1. amorphous gallium zinc oxide with an atomic Ga:Zn ratio of 5:1, O atom (bonded to 3 Ga and 1 Zn; 3.34 Å from the defect) at an O vacancy holding one H (charge +1; as H on metal; the missing O was bonded to 3 Ga; nearest metals Ga at 1.8 Å, Ga at 1.8 Å, Ga at 2.0 Å, Zn at 2.9 Å and Ga at 3.0 Å): r2SCAN (remark: such values missed their lab check; a learned potential made the glass) quadrupole coupling C_Q of ¹⁷O 2.62 MHz, field-gradient asymmetry η 0.31
2. interstitial ruthenium within the layer of free-standing single-layer 2H-WSe2: rev-vdW-DF2 (remark: the same atoms are lower as another defect; such values missed their lab check) transition level above valence band (+1/0) -0.12 eV, transition level below conduction band (+1/0) 1.72 eV, transition level relative to the vacuum level (+1/0) -5.44 eV, transition level above valence band (0/-1) 1.14 eV, transition level below conduction band (0/-1) 0.46 eV, transition level relative to the vacuum level (0/-1) -4.18 eV
3. amorphous gallium zinc oxide with an atomic Ga:Zn ratio of 2:1, Ga atom (bonded to 4 O; 3.84 Å from the defect) at interstitial H (charge -1; as H on metal; nearest metals Zn at 1.6 Å, Zn at 1.7 Å, Zn at 2.8 Å, Ga at 3.0 Å and Zn at 3.1 Å): HSE06 on r²SCAN geometries (remark: such values missed their lab check; a learned potential made the glass; usually not the lowest form at this charge) quadrupole coupling C_Q of ⁷¹Ga 13.3 MHz
4. surface-fluorinated (-111)-oriented monoclinic HfO2 (fluorine areal density 18.3 nm⁻²), Cl atom (bonded to Zr; one of 3 alike) of intact adsorbed ZrCl4, surface coverage 0.76 nm⁻²: PBEsol ΔSCF on r²SCAN+rVV10 geometries (remark: its lab check passed, but had no case like this; the surface is metastable, as it has a lower form; partly dissociated, with a bond stretched by over 18%) core-level Cl 2p3/2 binding energy (from the vacuum level of the adsorbate-free surface, calibrated to one measured line) 204.66 eV
5. the reaction SiCl4* → SiCl3* + Cl* on Ni/Si-terminated NiSi(111) precovered with 1.9 Me-amd per nm², 1.54 nm² cell, Me-amd: N,N'-dimethylacetamidinate: harmonic transition-state theory on optB88-vdW//rev-vdW-DF2 (remark: the same calculation in rev-vdW-DF2 missed its lab check on clean surfaces' barriers; the search may have missed a lower arrangement of the layer; the saddle is mainly another motion than the bond's breaking; may be too fast, as any rise to the separated fragments isn't counted) log10 of the forward rate constant in s⁻¹ (200 °C) 6.3, log10 of the forward rate constant in s⁻¹ (300 °C) 7.4, log10 of the forward rate constant in s⁻¹ (400 °C) 8.2, log10 of the reaction probability per collision from the gas (300 °C, if the layer doesn't block it) -2.5
6. Nb in place of one Ti atom 3.1 Å below the Si/Ti-terminated TiSi(210) surface, axes b < c < a: RPBE on rescaled rev-vdW-DF2 geometries (remark: the same calculation in rev-vdW-DF2 missed its lab check on pure metals) substitution energy (Nb taken from solid Nb, Ti returned to solid Ti) 0.11 eV, segregation energy (from the like site 5.1 Å deep, negative if this site is favored) -0.08 eV
7. disilicon dinitride oxide (Cmc21, no. 36), Ni_Si, charge 0, spin 2, about C1 symmetry, nucleus: Si with 1 O at 1.61 Å and 3 N at 1.71 to 1.76 Å, 3.1 Å from the atom with the most spin: DD-PBE0 on HSE06 geometries (remark: the isotropic part lacks core polarization) isotropic ²⁹Si hyperfine coupling a 7.64 MHz, axial ²⁹Si hyperfine coupling b (A∥ = a + 2b) -0.27 MHz
8. cubic scandium oxide (Ia-3, no. 206), N_O-F_O associate, charge 0, C1 symmetry, local vibrational mode: the only one, mainly a stretch of Sc-N: r2SCAN (remark: its lab check passed, but had no case like this; may lie within the host's longitudinal optical band) harmonic wavenumber 736 cm-1, harmonic wavenumber (¹⁵N in place of ¹⁴N at the defect's N) 723 cm-1